Calculated properties

r2SCAN+rVV10 predicts that K3AgCd2Cl9 (P-3m1) has an E_f of -1.58 eV per atom.
r2SCAN+rVV10 gives Tl4SeIF (#11) an electric field gradient Vzz at F of -1.78 ×10²¹ V/m² and an EFG asymmetry parameter η at the F site of 0.75.
r2SCAN predicts that Mg5Pt4Ga (#123) has an absorptive part of the interband relative permittivity at 0.5 eV of 88, an absorptive part of the interband relative permittivity at 0.75 eV of 58, an absorptive part of the interband relative permittivity at 1 eV of 34, an absorptive part of the interband relative permittivity at 1.25 eV of 28, an absorptive part of the interband relative permittivity at 1.5 eV of 27 and an absorptive part of the interband relative permittivity at 2 eV of 14.
r2SCAN+U gives Li2CoSnO4 (#10) a net magnetic moment μ of 0.00 Bohr magnetons per atom.
HSE06 gives BaMn2Am2O7 (I4/mmm) a highest Am on-site moment magnitude within atom-centered spheres of 5.38 Bohr magnetons and a highest Mn on-site moment magnitude within atom-centered spheres of 3.47 Bohr magnetons.
r2SCAN predicts that Y3Mg2Sb3O14 (R-3m) has a per-atom electron population of the occupied O(2p) states of 5.1 and an occupied O 2p band center relative to the valence band maximum of -1.97 eV.
r2SCAN predicts that ZnTi6N4 (Cmcm) has an electronic DOS at the Fermi energy of 0.46 per eV per atom.
r2SCAN+rVV10 predicts that C7H8IN (#19) has an average atomic basin volume of carbon from Bader analysis of 10.5 Å3, an average atomic basin volume of hydrogen from Bader analysis of 6.0 Å3, an average atomic basin volume of nitrogen from Bader analysis of 15.1 Å3 and an average atomic basin volume of iodine from Bader analysis of 46.4 Å3.